Computed values

Calculations on CuIn$_4$ (space group Pm$\bar{3}$m, no. 221) with PET-OMat-S (machine-learned potential) yield a polycrystalline longitudinal elastic wave velocity v$_l$ of 2.646 km/s, an aggregate shear-wave velocity V$_S$ of 1.000 km/s and a θ$_D$ from the mean sound velocity of 112.4 K.